orthorhombic CaLa3O4Se3 [#38] | r²SCAN | Se 4p orbital occupancy per atom 4.4 | selenium 4p band centre (filled states only, Fermi level at zero) -2.09 eV
Zr6MnGa2 [P-62m] | r²SCAN | Zr 4d orbital occupancy per atom 3.0 | zirconium 4d band centre (filled states only, Fermi level at zero) -1.45 eV | Mn 3d orbital occupancy per atom 5.8 | manganese 3d band centre (filled states only, Fermi level at zero) -2.19 eV | Ga 4s orbital occupancy per atom 1.2 | gallium 4s band centre (filled states only, Fermi level at zero) -6.35 eV
tetragonal FrNa2Se4Ta [#121] | r2SCAN+rVV10 | Ta 5d orbital occupancy per atom 3.6 | Se 4p orbital occupancy per atom 4.8 | occupied Se 4p band center relative to the valence band maximum -1.33 eV
triclinic GeLiS2 [#2] | r²SCAN | Ge 4s orbital occupancy per atom 1.2 | occupied Ge 4s band center relative to the valence band maximum -9.40 eV | Ge 4p orbital occupancy per atom 2.3 | S 3p orbital occupancy per atom 4.7 | occupied S 3p band center relative to the valence band maximum -2.15 eV